{"formula": "La2Pd3P", "sg": "Fmmm", "xc": "r2SCAN", "avg. Bader charge (La) [e]": 1.64, "avg. Bader charge (Pd) [e]": -0.80, "avg. Bader charge (P) [e]": -0.90}
{"formula": "Rb₃K₂CuSb₂", "sg": "R-3m, rhombohedral", "xc": "r²SCAN+rVV10", "avg. Bader charge (Rb) [e]": 0.71, "avg. Bader charge (K) [e]": 0.72, "avg. Bader charge (Cu) [e]": -0.36, "avg. Bader charge (Sb) [e]": -1.59}
{"formula": "C9H6S2", "sg": "P-1", "xc": "r²SCAN+rVV10", "avg. Bader charge (C) [e]": -0.09, "avg. Bader charge (H) [e]": 0.08, "avg. Bader charge (S) [e]": 0.18}
{"formula": "Y2RuSnC", "sg": "P4/mmm", "xc": "r2SCAN", "avg. Bader charge (Y) [e]": 1.68, "avg. Bader charge (Ru) [e]": -0.43, "avg. Bader charge (Sn) [e]": -1.33, "avg. Bader charge (C) [e]": -1.61}
{"formula": "Sr₂V₂OF₁₀", "sg": "Cmce, orthorhombic", "xc": "r²SCAN+U", "avg. Bader charge (Sr) [e]": 1.75, "avg. Bader charge (V) [e]": 2.32, "avg. Bader charge (O) [e]": -0.65, "avg. Bader charge (F) [e]": -0.75}
{"formula": "NiRh₄ZnIn₂", "sg": "P4/mmm, tetragonal", "xc": "r2SCAN", "avg. Bader charge (Ni) [e]": 0.27, "avg. Bader charge (Rh) [e]": -0.54, "avg. Bader charge (Zn) [e]": 0.46, "avg. Bader charge (In) [e]": 0.72}
{"formula": "BaRhBiSb", "sg": "Cmcm, orthorhombic", "xc": "r²SCAN+rVV10", "avg. Bader charge (Ba) [e]": 1.28, "avg. Bader charge (Rh) [e]": -0.75, "avg. Bader charge (Bi) [e]": 0.04, "avg. Bader charge (Sb) [e]": -0.57}
{"formula": "C₁₄H₄₂CdN₄O₁₆", "sg": "C2, monoclinic", "xc": "r²SCAN+rVV10", "avg. Bader charge (N) [e]": -1.24, "avg. Bader charge (H) [e]": 0.35, "avg. Bader charge (Cd) [e]": 1.34, "avg. Bader charge (C) [e]": 0.64, "avg. Bader charge (O) [e]": -1.25}
{"formula": "MoNi₂Pt₉", "sg": "P4/mmm, tetragonal", "xc": "r2SCAN", "avg. Bader charge (Mo) [e]": 1.30, "avg. Bader charge (Ni) [e]": 0.53, "avg. Bader charge (Pt) [e]": -0.26}
{"formula": "Cs₆Br₂Cl₃F", "sg": "C2/m, monoclinic", "xc": "r²SCAN+rVV10", "avg. Bader charge (Cs) [e]": 0.85, "avg. Bader charge (Br) [e]": -0.82, "avg. Bader charge (Cl) [e]": -0.85, "avg. Bader charge (F) [e]": -0.90}
{"formula": "CoPd2Sn6", "sg": "P21/c", "xc": "r2SCAN", "avg. Bader charge (Co) [e]": -0.39, "avg. Bader charge (Pd) [e]": -0.69, "avg. Bader charge (Sn) [e]": 0.30}
{"formula": "Ca3NiPd2Pt6", "sg": "R-3m", "xc": "r2SCAN", "avg. Bader charge (Ca) [e]": 1.43, "avg. Bader charge (Ni) [e]": 0.13, "avg. Bader charge (Pd) [e]": -0.22, "avg. Bader charge (Pt) [e]": -0.66}